Simulation summary

Compound & Symmetry & Functional & Remark & Bulk modulus [GPa] & experiment \\
\hline
AlTi & P63/mmc & PET-OMAD-S (machine-learned potential) & - & 91 & AlTi (γ, P4/mmm): bulk modulus = 110 GPa (298 K) \\
Ba3HfSn2O9 & P-3m1 & DFT (PBEsol) & - & 160 & - \\
HO2PbV & P4/mmm & DFT (PBEsol) & not the ground state; doubtful & 130 & - \\
CsKS & R-3m & PET-OMAD-S (machine-learned potential) & - & 17 & - \\
FeIr2Mn & I-4m2 & PET-OMat-S (machine-learned potential) & - & 273 & - \\
In3Ir2Mg3Pt & P-62m & SevenNet-l3i5 (machine-learned potential) & - & 101 & - \\
O6PdSr2Zr & Fm-3m & LC-ωPBE & - & 192 & - \\
BaPt3O6 & Cmmm & DFT (PBEsol) & - & 187 & - \\
AlBa2NbO6 & Fm-3m & HSE06 hybrid DFT & - & 176 & - \\
NbIrCuAl & F-43m & HSE06 hybrid DFT & - & 216 & - \\
AgCd2AlSe4 & I-42m & PET-MAD-S 1.6 (machine-learned potential) & - & 51 & - \\
AlMoW & Fmm2 & DFT (PBEsol) & - & 214 & - \\